DFT results

* AuAgSe₂ (C2/m): r2SCAN+rVV10 atomic volume 22.3 Å³/atom
* Li2CN2 (I4/mmm): r2SCAN+rVV10 G-modulus 13.9 GPa, Young's modulus E 38.4 GPa
* BiTlO₂ (P4/nmm): r2SCAN+rVV10 energy of exfoliation 22.4 meV/Å^2
* InKS₂ (R-3m): r2SCAN E_form -1.13 eV atom⁻¹
* TaBO4 (P4/nbm): r2SCAN net magnetization 0.00 Bohr magnetons per atom
* Fe₂O₃ (Pnnm), transition: Néel: PBE+U linear response, Monte Carlo T_N (linear response) 727 K; vs measured: Fe2O3 (α, R-3c): Néel temperature 958 K (canted antiferromagnet)
* MgK₂H₄ (I4/mmm): an optimally tuned hybrid (PBE-based) calculated direct–fundamental bandgap difference (optimally tuned hybrid functional) 0.41 eV, tuned short-range Fock exchange fraction α 44.2 %, quadratic spread of the Wannier function used to tune the functional 1.71 Å²
* HfC₂N₄ (C2/c): r2SCAN atomic volume 16.3 Å³/atom
* Bi₂Ba₅O₆I₄ (C2/m): r2SCAN+rVV10 E_form -2.21 eV atom⁻¹
* TiAl₂MnO₆ (R3): r2SCAN+U calculated smallest direct band-gap energy Eg,dir 2.47 eV
* SrCaF4 (I41/amd): r2SCAN E_form -4.23 eV atom⁻¹
* PbEuCa₂O (P4/mmm): r2SCAN+rVV10 calculated energy band gap 0.00 eV
* Fe₂MgSe₄ (I-4): r2SCAN+rVV10 atomic volume 24.6 Å³/atom
* SnPtSb (P2₁3): r2SCAN D_calc 10.39 g/cm³, formation energy with respect to competing phases 75 meV/atom, atomisation energy per atom 4.24 eV atom⁻¹, density of states at the Fermi level 0.64 per eV per atom
* B₂O₃ (Cm), no spin: r2SCAN+rVV10 E_form -2.53 eV atom⁻¹; vs measured: B2O3 (phase not stated): formation enthalpy -1263 kJ/mol (298 K, crystalline)
* NiFeB (Fmmm): r2SCAN calculated energy band gap 0.00 eV
* ScCuSe₂ (P3m1): r2SCAN+rVV10 (remark: the crystal is unstable) decomposition energy for Se(s) loss 0.37 eV per Se atom
* TlCdAs (P4/nmm): r2SCAN+rVV10 net magnetization 0.00 Bohr magnetons per atom
* BaI₂ (Fm-3m): r2SCANh calculated energy band gap 4.57 eV
* CrO (P4₂/m): r2SCAN+U energy of the lowest non-ferromagnetic order relative to the ferromagnetic state -229.4 meV per magnetic atom
* SnLuCsS₄ (P2₁/m): r2SCAN+rVV10 calculated energy band gap 1.00 eV
* Sc₂Se₃ (Fddd): diffusion Monte Carlo on cohesion (with LDA's fixed nodes, against r2SCAN) DMC correction to E_coh -0.11 eV atom⁻¹
* TlPdCs (P4/nmm): r2SCAN E_form -0.20 eV atom⁻¹
* Sn₂FeZr₆ (P-62m): r2SCAN atomic volume 21.6 Å³/atom
* Li2Sr2MnO4F3 (P-421m): r2SCAN+U D_calc 3.77 g/cm³, formation energy with respect to competing phases 69 meV/atom
* WO3 (P6mm): PBE D_calc 6.17 g/cm³, formation energy with respect to competing phases 13 meV/atom, atomisation energy per atom 6.60 eV atom⁻¹; vs measured: WO3 (P21/c): density 7.16 g/cm³ (specific gravity), cohesive energy 2439.8 kJ/mol (atomisation enthalpy at 298 K)
* AgCsCl₂ (P4/mbm): r2SCAN E_form -1.44 eV atom⁻¹
* LaNaSe₂ (R-3m): r2SCAN+rVV10 D_calc 4.74 g/cm³, formation energy with respect to competing phases -44 meV/atom, atomisation energy per atom 4.70 eV atom⁻¹
* Mn₅Rb₂Te₆ (F222): PBE atomic volume 34.4 Å³/atom
* CuTe₂Br (P2₁/c): r2SCAN+D4 net magnetization 0.00 Bohr magnetons per atom
* Rb3AuPb4 (Pmmn): HSE06 calculated smallest direct band-gap energy Eg,dir 0.88 eV
* PbAgCl₃ (R3c): r2SCAN+rVV10 bulk modulus 30 GPa